DFT results

Calculations on CoNiW2P4 (space group P-3m1) with LDA yield a density of states within about 0.2 eV of the Fermi level of 0.309 states/eV per atom. With LDA, we obtain for HfTiMoNi (space group #99) (lattice fixed to that of HfTiMoPd) a density of states within about 0.2 eV of the Fermi level of 0.872 states/eV per atom and a mean Fermi velocity of 3.159 10⁵ m/s. With r²SCAN+SOC, we obtain for Mg2CuAl (space group Amm2) a density of states within about 0.2 eV of the Fermi level of 0.299 states/eV per atom and a mean Fermi velocity of 9.260 10⁵ m/s. Calculations on Ag$_3$AuSn$_2$ (space group #164) (lattice fixed to that of Pd$_3$AuSn$_2$) with MS0 yield a density of states within about 0.2 eV of the Fermi level of 0.340 states/eV per atom. With PBEsol, we obtain for YCoAl$_2$ (space group #63) (+1% uniaxial deformation along [100]) a density of states within about 0.2 eV of the Fermi level of 0.766 states/eV per atom, an energy relative to the unstrained cell of 0.534 meV/atom and a uniaxial stress, positive in tension of 1.012 GPa. With LDA (VWN), we obtain for Er$_3$InO (space group #221) a density of states within about 0.2 eV of the Fermi level of 7.059 states/eV per atom, a spin polarisation near the Fermi level of -97.70 % and a largest spin moment on one atom of 2.378 μB. Calculations on RhZn$_2$Ga (space group #123) with PBEsol yield a density of states within about 0.2 eV of the Fermi level of 0.387 states/eV per atom, a mean Fermi velocity of 7.785 10⁵ m/s, a shear modulus (Hill average) of 52.88 GPa, a Young's modulus (Hill average) of 142.3 GPa, an elastic constant C11 of 195.9 GPa and an elastic constant C12 of 140.9 GPa. With AM05, we obtain for NbNi3 (space group Pmmn) (+2% uniaxial strain along [010]) a density of states within about 0.2 eV of the Fermi level of 0.683 states/eV per atom. With PBEsol+D3, we obtain for CaMgLaGa (space group #216) a density of states within about 0.2 eV of the Fermi level of 0.570 states/eV per atom and a mean Fermi velocity of 3.516 10⁵ m/s. Calculations on Pt$_2$Cu$_3$ (space group #12) with r²SCAN+rVV10 yield a density of states within about 0.2 eV of the Fermi level of 0.511 states/eV per atom. Calculations on Zr$_2$TaCN (space group #5) with PBEsol yield a density of states within about 0.2 eV of the Fermi level of 0.338 states/eV per atom, a shear modulus (Hill average) of 136.6 GPa, a Young's modulus (Hill average) of 342.5 GPa, a Poisson's ratio (Hill average) of 0.253, a longitudinal speed of sound in a polycrystal of 6.626 km/s and a transverse speed of sound in a polycrystal of 3.808 km/s. With r²SCAN+SOC, we obtain for Heusler Co2MnSb (space group Fm-3m) a density of states within about 0.2 eV of the Fermi level of 0.193 states/eV per atom, a largest spin moment on one atom of 3.638 μB and a largest orbital moment on one atom, in size of 0.038 μB. With r²SCAN+SOC, we obtain for PtGe$_2$ (space group #58) (ε$_{biax}$ = -1% in the (001) plane) a density of states within about 0.2 eV of the Fermi level of 0.393 states/eV per atom. With rev-vdW-DF2, we obtain for TiAuIn$_2$ (space group #123) (-3.6% uniaxial deformation along [001]) a density of states within about 0.2 eV of the Fermi level of 0.551 states/eV per atom, a mean Fermi velocity of 4.168 10⁵ m/s, an energy relative to the unstrained cell of 7.169 meV/atom and a uniaxial stress, positive in tension of -3.051 GPa. Calculations on Hf2Ga (space group I4/mmm) (on the lattice of Ti2Ga) with BLYP yield a density of states within about 0.2 eV of the Fermi level of 0.712 states/eV per atom and a mean Fermi velocity of 4.268 10⁵ m/s. Calculations on CSi$_3$ (space group #187) (ε$_{biax}$ = +0.75% in the (0001) plane) with PBEsol yield a density of states within about 0.2 eV of the Fermi level of 0.209 states/eV per atom, an energy relative to the unstrained cell of 0.644 meV/atom and a mean in-plane stress, positive in tension of 0.841 GPa.